ZnGa2Al4 intermetallic (space group R-3m)
functional: DFT-r2SCAN
electrons per atom (filled shells, Zn 3d): 9.9
band centre from the Fermi level (filled shells, Zn 3d): -7.97 eV
electrons per atom (filled shells, Ga 4s): 1.2
band centre from the Fermi level (filled shells, Ga 4s): -5.62 eV
electrons per atom (filled shells, Ga 4p): 2.0
band centre from the Fermi level (filled shells, Ga 4p): -4.64 eV

gold vanadium oxide (AuV2O6) (space group C2/c)
functional: r2SCAN+U
electrons per atom (filled shells, Au 5d): 9.0
band centre from the valence band top (filled shells, Au 5d): -3.72 eV
electrons per atom (filled shells, V 3d): 2.9
band centre from the valence band top (filled shells, V 3d): -4.81 eV
electrons per atom (filled shells, O 2p): 4.8
band centre from the valence band top (filled shells, O 2p): -4.15 eV

potassium neptunium oxide (K2Np2O7) (space group Imma)
functional: r2SCAN+U
electrons per atom (filled shells, K 3p): 6.0
band centre from the valence band top (filled shells, K 3p): -11.55 eV
electrons per atom (filled shells, Np 6d): 1.6
band centre from the valence band top (filled shells, Np 6d): -3.16 eV
electrons per atom (filled shells, Np 5f): 3.6
band centre from the valence band top (filled shells, Np 5f): -1.37 eV

Rb4(O2)3 (space group Fdd2)
functional: DFT-r2SCAN
electrons per atom (filled shells, Rb 4p): 6.0
band centre from the Fermi level (filled shells, Rb 4p): -11.10 eV
electrons per atom (filled shells, O 2p): 4.4
band centre from the Fermi level (filled shells, O 2p): -4.05 eV

cerium protactinium plutonium nitride (Ce3Pa2PuN6) (space group C2/m)
functional: DFT-r2SCAN
electrons per atom (filled shells, Ce 5d): 1.8
band centre from the Fermi level (filled shells, Ce 5d): -2.46 eV
electrons per atom (filled shells, Ce 4f): 1.0
band centre from the Fermi level (filled shells, Ce 4f): -0.69 eV
electrons per atom (filled shells, Pa 6d): 2.0
band centre from the Fermi level (filled shells, Pa 6d): -3.60 eV

manganese tantalum sulfide (MnTa4S10) (space group R3m)
functional: r2SCAN+rVV10
electrons per atom (filled shells, Mn 3d): 5.4
band centre from the Fermi level (filled shells, Mn 3d): -2.92 eV
electrons per atom (filled shells, Ta 5d): 3.8
electrons per atom (filled shells, S 3p): 4.4
band centre from the Fermi level (filled shells, S 3p): -3.33 eV

Ti9Fe2Ru18B8 (space group P4/mbm)
functional: DFT-r2SCAN
electrons per atom (filled shells, B 2p): 2.5
band centre from the Fermi level (filled shells, B 2p): -4.30 eV

titanium ruthenium germanide (Ti4Ru7Ge6) (space group Im-3m)
functional: DFT-r2SCAN
electrons per atom (filled shells, Ti 3d): 2.7
band centre from the Fermi level (filled shells, Ti 3d): -2.19 eV
electrons per atom (filled shells, Ru 4d): 7.4
band centre from the Fermi level (filled shells, Ru 4d): -2.69 eV
electrons per atom (filled shells, Ge 4s): 1.3
band centre from the Fermi level (filled shells, Ge 4s): -9.40 eV